Calculated properties

formula, space group, theory, result
CoS2Zr6, Pnnm, r²SCAN, "electrons per atom (filled shells, Zr 4d) 3.1; band centre from the Fermi level (filled shells, Zr 4d) -1.89 eV; electrons per atom (filled shells, Co 3d) 7.9; band centre from the Fermi level (filled shells, Co 3d) -2.02 eV; electrons per atom (filled shells, S 3p) 4.5; band centre from the Fermi level (filled shells, S 3p) -5.72 eV"
CsCu2Sc3Se6, C2/m, r²SCAN, nearest neighbours (Cu–Se) 2.40 Å; nearest neighbours (Sc–Se) 2.70 Å; nearest neighbours (Cs–Se) 3.72 Å
Au4Zn2AlSn, R-3m, r²SCAN, states at the Fermi level per eV per atom of its element (Au 5d) 0.079; states at the Fermi level per eV per atom of its element (Zn 3d) 0.007; states at the Fermi level per eV per atom of its element (Al 3p) 0.33; states at the Fermi level per eV per atom of its element (Sn 5s) 0.058; states at the Fermi level per eV per atom of its element (Sn 5p) 0.52
NbPd4Zn5, P4/mmm, r²SCAN, mean Bader basin volume (Nb) 16.5 Å³; mean Bader basin volume (Pd) 16.6 Å³; mean Bader basin volume (Zn) 12.1 Å³
Co4Hf4Si7, I4/mmm, r²SCAN, interband ε2 (3 eV) 15; interband ε2 (5 eV) 12
CuInZrSe2S, Cmcm, r²SCAN, distance to the next valence band 0.21 eV
Br4PtRb2, I4/mmm, r²SCAN+rVV10, quadrupole coupling size (Br) 302 MHz; highest NQR line (Br) 152 MHz
B6RuY2, Pbam, r²SCAN, colour CIELAB (L*) 75; colour CIELAB (a*) -1; colour CIELAB (b*) 2; colour CIELAB (C*) 2
Br4I2PuTl2, Immm, r²SCAN+rVV10, electron mass (along c) 9.0 m_e; electron mass (along b) 22 m_e; electron mass (along a) 24 m_e
B6Fe21Nb2, Fm-3m, r²SCAN + spin-orbit coupling, "orbital moments (spins along a, Nb) -0.023 μB"
LiNpO8Ti2, C2/m, r²SCAN, distance to the next valence band 0.15 eV
Co2InSc2, Cmmm, r²SCAN, colour CIELAB (L*) 76; colour CIELAB (a*) 0.00; colour CIELAB (b*) -1; colour CIELAB (C*) 1
AuCa2CuN, P4/mmm, r²SCAN, nearest neighbours (Cu–N) 1.87 Å; nearest neighbours (Ca–N) 2.48 Å; nearest neighbours (Ca–Au) 3.10 Å
Gd3O3Sb, C2/m, r²SCAN, formation energy -3.03 eV per atom
N8TaY3Zr3, R-3m, HSE06, calculated band gap 0.00 eV
Cs8Bi2S, Immm, r²SCAN+rVV10, mean Bader charge (Cs) 0.65 e; mean Bader charge (Bi) -1.83 e; mean Bader charge (S) -1.51 e
K3(HF)2(HSO4)(SO4), C2, r²SCAN, elastic constant (C46) -0.4 GPa
Hf2N2Sc, Immm, r²SCAN, elastic constant (C11) 356 GPa; elastic constant (C12) 86.0 GPa; elastic constant (C13) 79.8 GPa; elastic constant (C22) 461 GPa; elastic constant (C23) 108 GPa; elastic constant (C33) 277 GPa
HfZn2Zr9, P4/mmm, r²SCAN, plasma frequency 2.75 eV; rms Fermi velocity 2.52 ×10⁵ m/s; resistivity times mean free path 17.9 ×10⁻¹⁶ Ω m²; lowest plasma frequency 2.22 eV; highest plasma frequency 2.98 eV; resistivity times mean free path along best axis 15.3 ×10⁻¹⁶ Ω m²
CsCuF6Hg, Imma, r²SCAN, "sizes of spin moments (with spin-orbit coupling, Cu) 1.15 μB"
Ga8Rh3Yb3, Immm, r²SCAN, interband ε2 (3 eV) 14; interband ε2 (5 eV) 7.9
InRh5S8, F-43m, r²SCAN, volume 18.1 Å³ per atom
F6GaLiZn, P42nm, r²SCAN, mean electron effective mass 0.55 electron masses
Ni2RhW, Pnma, r²SCAN, calculated band gap 0.00 eV